Computed values

DD-r2SCANH predicts that K2NiF4-type Ba$_{2}$O$_{4}$Zr has a calculated maximum bandgap in the neighbourhood of the Fermi energy of 5.649 eV and a calculated gap between the highest occupied and lowest unoccupied levels of 5.649 eV.
r2SCAN meta-GGA gives the point defect V$_\text{Mg}^{0}$ (site 3 of 3) in CaMg$_{5}$Sc$_{4}$ (P4/mmm, #123) (40-atom supercell, referenced to the pure elements) an E$_{f}$ of 1.94 eV.
rev-vdW-DF2 gives the point defect Cl$_\text{Se}$ (site 5 of 7) in Hf$_{3}$Se$_{7}$TeZr (P3m1, #156) (on 1 of 21 sublattice sites) a substitutional energy of -0.54 eV.
rev-vdW-DF2 predicts that As substituting for Si in Ta2RuSi2 (C2/m) (1 in 12) (remark: doubtful: it includes the strain energy of another functional's geometry) has a substitutional energy of 1.24 eV.
optB88-vdW gives Ga$_{4}$La$_{3}$Pt$_{4}$ (C2/m, #12) a density of states within about 0.4 eV of the Fermi energy of 0.499 states/eV per atom.
GGA-PBEsol gives a (100)-oriented CrIr surface (Pmma, #51) (d$_{slab}$ = 8.3 Å) a density of states within about 0.2 eV of the Fermi energy of 0.978 states/eV per atom.
r2SCAN meta-GGA predicts that the point defect Mn$_\text{Al}$ in AlNbRu$_{2}$ (Fm-3m, #225) (on 1 of 8 sublattice sites) has a substitutional energy of 1.82 eV.
GGA-PBEsol predicts that the point defect Mg$_\text{Na}$ in GaNaO$_{2}$ (I-42d, #122) (on 1 of 8 sublattice sites) has a 589 nm reflectivity of 3.720 %, a refractive index at 589 nm of 1.476, an imaginary refractive index (589 nm) of 0.035, a refractive index at 193 nm of 1.825 and an imaginary refractive index (193 nm) of 0.327.
HSE06 hybrid DFT predicts that the point defect V$_\text{Ir}^{0}$ in HfIr$_{2}$Zn (Fm-3m, #225) (32-atom supercell, referenced to the pure elements) (remark: doubtful: it includes the strain energy of another functional's geometry) has an E$_{f}$ of 2.22 eV.
HSE06 hybrid DFT gives Ag$_{2}$CaIn (Fm-3m, #225) a calculated band gap of 0.00 eV.
DFT-LDA predicts that YRh4NiGa2 (P4/mmm) has a density of states within about 0.4 eV of the Fermi energy of 0.827 states/eV per atom, a spin polarization P close to the Fermi level of -24.25 % and a maximum spin magnetic moment on a single atom of 0.562 μ_B.
DFT-LDA gives Sb substituting for Bi (next to 6 Hf) in Hf3TiBi2P2 (P3m1) (1 in 8) a density of states within about 0.4 eV of the Fermi energy of 0.367 states/eV per atom.
GGA-PBEsol gives the (100) surface of Pt4Ag (I4/m) (9.4 Å film) an electron work function of 5.29 eV.
GGA-PBEsol predicts that the point defect Cl$_\text{i}^{0}$ in Cl$_{5}$Cs$_{3}$Mn (I4/mcm, #140) (36-site supercell) has a M$_{tot}$ per cell of 19 μ_B and a maximum spin magnetic moment on a single atom of 4.194 μ_B.
r2SCAN+SOC predicts that a (100)-oriented PdSi$_{2}$Zr$_{2}$ surface (Immm, #71) (d$_{slab}$ = 3.8 Å) has a calculated band gap of 0.00 eV.
GGA-PBEsol gives ordered MnSi$_{1.5}$Ge$_{0.5}$ (Amm2, #38) an enthalpy of formation of -0.30 eV per atom.
GGA-PBEsol predicts that the (110) surface of TiMnRh2 (P4/mmm) (4.3 Å film) has a maximum spin magnetic moment on a single atom of 3.827 μ_B.
r2SCAN+SOC gives Cu substituting for Ag in Ba4Rh2Ag (I-42d) (1 in 4) a substitutional energy of 0.63 eV.
HSE06+SOC gives the point defect Rh$_\text{Mg}$ in NiAs-type MgTe (P6$_{3}$/mmc, #194) (on 1 of 18 sublattice sites) a M$_{tot}$ per cell of 0.998 μ_B, a maximum spin magnetic moment on a single atom of 0.810 μ_B and a maximum absolute site-resolved orbital moment m$_{orb}$ of 0.117 μ_B.
GGA-PBEsol predicts that the (10-11) surface of CoPt2O6 (P-31m) (12.0 Å film) has a net spin moment of 0.34 Bohr magnetons per atom.
r2SCAN meta-GGA gives the point defect Bi$_\text{Ta}$ in M-type GdO$_{4}$Ta (C2/c, #15) (on 1 of 4 sublattice sites) a substitutional energy of 8.26 eV.
r2SCAN meta-GGA gives Co$_{2}$Lu$_{2}$Mg$_{3}$Y$_{2}$ (P2/m, #10) a mean atomic volume of 23.1 Å^3/atom.
EAM (force field) gives the (10-11) surface of Pd7Ag6 (R-3m) (8.8 Å film) a surface energy per unit area of 1.17 J m-2.
HSE06 hybrid DFT gives Fe substituting for Ti in 1T-TiS2 (P-3m1) (11.1% Fe) (remark: doubtful: the moment doesn't fit the electron count, so bands are partly filled on this k-mesh) a calculated maximum bandgap in the neighbourhood of the Fermi energy of 0.593 eV, a calculated gap between the highest occupied and lowest unoccupied levels of 0.000 eV, a M$_{tot}$ per cell of 0.996 μ_B and a maximum spin magnetic moment on a single atom of 1.411 μ_B. Experimentally, undoped TiS2 (C6, P-3m1) has an optical gap of 0.7 eV (298 K, Ti1+xS2, x near 0).